[r2SCAN + spin-orbit coupling] Ba₃Zn₂As₄ (barium zinc arsenide) (C2/m) (remark: The undoped crystal's own electrons and holes change the coefficient by 10 μV/K or more up to 10²⁰ per cm³ at 300 K, up to 10²⁰ at 600 K and up to 10²⁰ at 900 K, and the second set's often at heavier doping and lower temperature too. Those values, of which some even have their sign reversed, hang on the overlap, and on giving electrons and holes the same relaxation time. r2SCAN can close a real gap. HSE06 gives these bands no gap): intrinsic carrier concentration at 300 K = 6.4e+19 per cm³, intrinsic carrier concentration at 600 K = 1.2e+20 per cm³, intrinsic carrier concentration at 900 K = 1.7e+20 per cm³
[r2SCAN + spin-orbit coupling] copper tungsten selenide (I4̄2m) (remark: The undoped crystal's own electrons and holes change the coefficient by 10 μV/K or more up to 10¹⁸ per cm³ at 900 K, and the second set's often at heavier doping and lower temperature too. Those values hang on the gap, and on giving electrons and holes the same relaxation time. r2SCAN usually makes a gap too narrow. HSE06 gives these bands a gap of 1.89 eV): intrinsic carrier concentration at 900 K = 1.3e+17 per cm³
[r2SCAN + spin-orbit coupling] LaCuSe2 (P21/c): intrinsic carrier concentration at 600 K = 4.7e+14 per cm³, intrinsic carrier concentration at 900 K = 5.3e+16 per cm³
[HSE06 + spin-orbit coupling] β-Zr₂N₂S: intrinsic carrier concentration at 900 K = 6.2e+15 per cm³
[HSE06 + spin-orbit coupling] silver orthoarsenate (C2/c): intrinsic carrier concentration at 900 K = 4.8e+16 per cm³
[HSE06 + spin-orbit coupling] Ca2ZnP2 (Cmc21): intrinsic carrier concentration at 900 K = 1.5e+15 per cm³
[DFT-HSE06] DyAgTe₂ (dysprosium silver telluride) (P4̄2₁m): intrinsic carrier concentration at 900 K = 8.6e+15 per cm³
[r2SCAN + spin-orbit coupling] ScInSe₂ (scandium indium selenide) (R3m) (remark: The undoped crystal's own electrons and holes change the coefficient by 10 μV/K or more up to 10¹⁹ per cm³ at 300 K, up to 10¹⁹ at 600 K and up to 10²⁰ at 900 K, and the second set's often at heavier doping and lower temperature too. Those values, of which some even have their sign reversed, hang on the gap, and on giving electrons and holes the same relaxation time. r2SCAN usually makes a gap too narrow. HSE06 gives these bands a gap of 0.36 eV): intrinsic carrier concentration at 300 K = 2.9e+18 per cm³, intrinsic carrier concentration at 600 K = 1.5e+19 per cm³, intrinsic carrier concentration at 900 K = 3.6e+19 per cm³
[HSE06 + spin-orbit coupling] As₂TeSe₂ (R3̄m): intrinsic carrier concentration at 300 K = 5.5e+14 per cm³, intrinsic carrier concentration at 600 K = 3.1e+17 per cm³, intrinsic carrier concentration at 900 K = 4e+18 per cm³
[HSE06 + spin-orbit coupling] copper magnesium tin sulfide (I4̄2m): intrinsic carrier concentration at 900 K = 6.4e+15 per cm³
[HSE06 + spin-orbit coupling] In₂SiS₃ (P1̄): intrinsic carrier concentration at 900 K = 2.4e+15 per cm³
[HSE06 + spin-orbit coupling] CoSb3 (Im-3): intrinsic carrier concentration at 600 K = 5.1e+16 per cm³, intrinsic carrier concentration at 900 K = 1.1e+18 per cm³
[r2SCAN + spin-orbit coupling] YRh3Si2 (Imma) (remark: The undoped crystal's own electrons and holes change the coefficient by 10 μV/K or more up to 10²¹ per cm³ at 300 K, up to 10²¹ at 600 K and up to 10²¹ at 900 K, and the second set's often at heavier doping and lower temperature too. Those values hang on the overlap, and on giving electrons and holes the same relaxation time): intrinsic carrier concentration at 300 K = 7.9e+20 per cm³, intrinsic carrier concentration at 600 K = 8.6e+20 per cm³, intrinsic carrier concentration at 900 K = 9.9e+20 per cm³
[r2SCAN + spin-orbit coupling] Ba₅Bi₂O₂ (barium bismuth oxide) (C2/m) (remark: The undoped crystal's own electrons and holes change the coefficient by 10 μV/K or more up to 10¹⁹ per cm³ at 900 K, and the second set's often at heavier doping and lower temperature too. Those values hang on the gap, and on giving electrons and holes the same relaxation time. r2SCAN usually makes a gap too narrow. HSE06 gives these bands a gap of 1.11 eV): intrinsic carrier concentration at 600 K = 1.9e+16 per cm³, intrinsic carrier concentration at 900 K = 9.1e+17 per cm³
[r2SCAN + spin-orbit coupling] half-Heusler niobium iron antimonide (remark: The undoped crystal's own electrons and holes change the coefficient by 10 μV/K or more up to 10¹⁸ per cm³ at 600 K and up to 10¹⁹ at 900 K, and the second set's often at heavier doping and lower temperature too. Those values, of which some even have their sign reversed, hang on the gap, and on giving electrons and holes the same relaxation time. HSE06 gives these bands a gap of 1.25 eV): intrinsic carrier concentration at 600 K = 1.3e+17 per cm³, intrinsic carrier concentration at 900 K = 2.8e+18 per cm³
[DFT-HSE06] SmN (Fm-3m): intrinsic carrier concentration at 600 K = 9.7e+16 per cm³, intrinsic carrier concentration at 900 K = 1.6e+18 per cm³
[r2SCAN + spin-orbit coupling] BiScS₃ (bismuth scandium sulfide) (R3c) (remark: The undoped crystal's own electrons and holes change the coefficient by 10 μV/K or more up to 10¹⁸ per cm³ at 900 K, and the second set's often at heavier doping and lower temperature too. Those values hang on the gap, and on giving electrons and holes the same relaxation time. r2SCAN usually makes a gap too narrow. HSE06 gives these bands a gap of 1.61 eV): intrinsic carrier concentration at 600 K = 1.5e+15 per cm³, intrinsic carrier concentration at 900 K = 1.4e+17 per cm³
[r2SCAN + spin-orbit coupling] β-tin(II) sulfide (Cmcm) (remark: The undoped crystal's own electrons and holes change the coefficient by 10 μV/K or more up to 10¹⁸ per cm³ at 600 K and up to 10¹⁹ at 900 K, and the second set's often at heavier doping and lower temperature too. Those values hang on the gap, and on giving electrons and holes the same relaxation time. r2SCAN usually makes a gap too narrow. HSE06 gives these bands a gap of 0.55 eV): intrinsic carrier concentration at 300 K = 1.2e+16 per cm³, intrinsic carrier concentration at 600 K = 7.2e+17 per cm³, intrinsic carrier concentration at 900 K = 4e+18 per cm³
[r2SCAN + spin-orbit coupling] chalcopyrite copper gallium selenide (remark: The undoped crystal's own electrons and holes change the coefficient by 10 μV/K or more up to 10¹⁸ per cm³ at 600 K and up to 10¹⁹ at 900 K, and the second set's often at heavier doping and lower temperature too. Those values, of which some even have their sign reversed, hang on the gap, and on giving electrons and holes the same relaxation time. r2SCAN usually makes a gap too narrow. HSE06 gives these bands a gap of 1.30 eV): intrinsic carrier concentration at 300 K = 8.3e+13 per cm³, intrinsic carrier concentration at 600 K = 6.3e+16 per cm³, intrinsic carrier concentration at 900 K = 8.4e+17 per cm³
[HSE06 + spin-orbit coupling] Ba₂ZnAs₂ (barium zinc arsenide) (Ibam): intrinsic carrier concentration at 600 K = 2e+15 per cm³, intrinsic carrier concentration at 900 K = 1.6e+17 per cm³
[r2SCAN + spin-orbit coupling] Sr2Zn3O5 (Immm) (remark: The undoped crystal's own electrons and holes change the coefficient by 10 μV/K or more up to 10¹⁸ per cm³ at 900 K, and the second set's often at heavier doping and lower temperature too. Those values hang on the gap, and on giving electrons and holes the same relaxation time. r2SCAN usually makes a gap too narrow. HSE06 gives these bands a gap of 2.01 eV): intrinsic carrier concentration at 600 K = 5.6e+15 per cm³, intrinsic carrier concentration at 900 K = 2.3e+17 per cm³
[r2SCAN + spin-orbit coupling] K2Se2 (P-62m) (remark: The undoped crystal's own electrons and holes change the coefficient by 10 μV/K or more up to 10¹⁹ per cm³ at 900 K, and the second set's often at heavier doping and lower temperature too. Those values, of which some even have their sign reversed, hang on the gap, and on giving electrons and holes the same relaxation time. r2SCAN usually makes a gap too narrow. HSE06 gives these bands a gap of 1.54 eV): intrinsic carrier concentration at 600 K = 1.8e+16 per cm³, intrinsic carrier concentration at 900 K = 7.7e+17 per cm³
[r2SCAN + spin-orbit coupling] AgCuHgSiS₄ (I4̄) (remark: The undoped crystal's own electrons and holes change the coefficient by 10 μV/K or more up to 10¹⁸ per cm³ at 600 K and up to 10¹⁹ at 900 K, and the second set's often at heavier doping and lower temperature too. Those values, of which some even have their sign reversed, hang on the gap, and on giving electrons and holes the same relaxation time. r2SCAN usually makes a gap too narrow. HSE06 gives these bands a gap of 1.45 eV): intrinsic carrier concentration at 600 K = 1.5e+17 per cm³, intrinsic carrier concentration at 900 K = 2.4e+18 per cm³
[r2SCAN + spin-orbit coupling] BaZn2P2 (I4/mmm) (remark: The undoped crystal's own electrons and holes change the coefficient by 10 μV/K or more up to 10¹⁸ per cm³ at 300 K, up to 10¹⁹ at 600 K and up to 10²⁰ at 900 K, and the second set's often at heavier doping and lower temperature too. Those values, of which some even have their sign reversed, hang on the gap, and on giving electrons and holes the same relaxation time. r2SCAN usually makes a gap too narrow. HSE06 gives these bands a gap of 0.53 eV): intrinsic carrier concentration at 300 K = 5.5e+17 per cm³, intrinsic carrier concentration at 600 K = 5.8e+18 per cm³, intrinsic carrier concentration at 900 K = 1.8e+19 per cm³
[HSE06 + spin-orbit coupling] Te₂Se (P6₃mc): intrinsic carrier concentration at 300 K = 4.1e+15 per cm³, intrinsic carrier concentration at 600 K = 8.2e+17 per cm³, intrinsic carrier concentration at 900 K = 7e+18 per cm³
[r2SCAN + spin-orbit coupling] Cu2MgSiSe4 (Pmn21): intrinsic carrier concentration at 900 K = 1.2e+16 per cm³
[r2SCAN + spin-orbit coupling] copper magnesium tin selenide (I4̄2m) (remark: The undoped crystal's own electrons and holes change the coefficient by 10 μV/K or more up to 10¹⁸ per cm³ at 300 K, up to 10¹⁹ at 600 K and up to 10²⁰ at 900 K, and the second set's often at heavier doping and lower temperature too. Those values, of which some even have their sign reversed, hang on the gap, and on giving electrons and holes the same relaxation time. r2SCAN usually makes a gap too narrow. HSE06 gives these bands a gap of 0.91 eV): intrinsic carrier concentration at 300 K = 9e+16 per cm³, intrinsic carrier concentration at 600 K = 2.1e+18 per cm³, intrinsic carrier concentration at 900 K = 9.4e+18 per cm³
[r2SCAN + spin-orbit coupling] wurtzite cadmium(II) telluride (remark: The undoped crystal's own electrons and holes change the coefficient by 10 μV/K or more up to 10¹⁸ per cm³ at 900 K, and the second set's often at heavier doping and lower temperature too. Those values hang on the gap, and on giving electrons and holes the same relaxation time. r2SCAN usually makes a gap too narrow. HSE06 gives these bands a gap of 1.32 eV): intrinsic carrier concentration at 600 K = 6e+14 per cm³, intrinsic carrier concentration at 900 K = 3.2e+16 per cm³
[r2SCAN + spin-orbit coupling] bismuth diselenide (C2/m) (remark: The undoped crystal's own electrons and holes change the coefficient by 10 μV/K or more up to 10¹⁸ per cm³ at 600 K and up to 10¹⁹ at 900 K, and the second set's often at heavier doping and lower temperature too. Those values hang on the gap, and on giving electrons and holes the same relaxation time. r2SCAN usually makes a gap too narrow. HSE06 gives these bands a gap of 0.99 eV): intrinsic carrier concentration at 600 K = 5.9e+16 per cm³, intrinsic carrier concentration at 900 K = 1.7e+18 per cm³
[r2SCAN + spin-orbit coupling] half-Heusler TiIrSb (remark: The undoped crystal's own electrons and holes change the coefficient by 10 μV/K or more up to 10¹⁹ per cm³ at 900 K, and the second set's often at heavier doping and lower temperature too. Those values hang on the gap, and on giving electrons and holes the same relaxation time. HSE06 gives these bands a gap of 1.59 eV): intrinsic carrier concentration at 600 K = 1.8e+16 per cm³, intrinsic carrier concentration at 900 K = 9e+17 per cm³
[r2SCAN + spin-orbit coupling] CaPt₃O₆ (calcium platinum oxide) (Cmmm) (remark: The undoped crystal's own electrons and holes change the coefficient by 10 μV/K or more up to 10¹⁸ per cm³ at 300 K, up to 10²⁰ at 600 K and up to 10²⁰ at 900 K, and the second set's often at heavier doping and lower temperature too. Those values hang on the gap, and on giving electrons and holes the same relaxation time. r2SCAN usually makes a gap too narrow. HSE06 gives these bands a gap of 1.02 eV): intrinsic carrier concentration at 300 K = 1.2e+18 per cm³, intrinsic carrier concentration at 600 K = 3.5e+19 per cm³, intrinsic carrier concentration at 900 K = 1.3e+20 per cm³
[HSE06 + spin-orbit coupling] molybdenum(IV) telluride (P6̄m2): intrinsic carrier concentration at 600 K = 2e+15 per cm³, intrinsic carrier concentration at 900 K = 2e+17 per cm³